Simulation summary

SnPu₃Li₃S₈ (R3̄m), Sn-119 Moessbauer spectrometry
functional: r2SCAN
tin isomer shift referenced to SnO₂ or CaSnO₃: 1.30 mm/s
quadrupole splitting ΔEQ of Sn: 0.13 mm/s
EFG tensor eigenvalue Vzz for Sn: -1.61 ×10²¹ V/m²
EFG asymmetry (Sn): 0.00

FeTa₄Si (P4/mcc)
functional: r2SCAN
absolute local spin moment on Fe including SOC: 1.56 Bohr magnetons

AuCu₂AsS₄ (I4̄2m)
functional: HSE06
calculated direct band gap: 0.72 eV
calculated fundamental gap including spin–orbit effects: 0.70 eV
calculated min. direct gap (incl. SOC): 0.70 eV

Fe(BF4)F (C2/c)
functional: r2SCAN+U
EFG tensor eigenvalue Vzz for Fe: 11.3 ×10²¹ V/m²
EFG asymmetry (Fe): 0.05
EFG tensor eigenvalue Vzz for B: 0.052 ×10²¹ V/m²
EFG asymmetry (B): 0.53
unsigned quadrupole coupling constant (QCC) of B: 0.051 MHz
position of the highest-frequency peak in the boron NQR spectrum: 0.027 MHz